DFT results

Zr3TiSe8 [Imm2, no. 44] / hybrid DFT (HSE06) / energy difference ΔE with respect to the Cmmm ordered configuration: 1.393 meV/atom